Calculated properties

crystal & symmetry & functional & result \\
\hline
Sr$_3$Al$_2$PuO$_9$ & P$\bar{3}$m1 & r²SCAN & electron band mass 14.00 m_0 \\
KF·2H$_2$O & Pmc2$_1$ & r2SCAN+rVV10 & 11 component of the elastic stiffness tensor in Voigt notation 39.0 GPa; 12 component of the elastic stiffness tensor in Voigt notation 22.1 GPa; 13 component of the elastic stiffness tensor in Voigt notation 18.4 GPa; 22 component of the elastic stiffness tensor in Voigt notation 33.5 GPa; 23 component of the elastic stiffness tensor in Voigt notation 23.4 GPa; 33 component of the elastic stiffness tensor in Voigt notation 36.0 GPa \\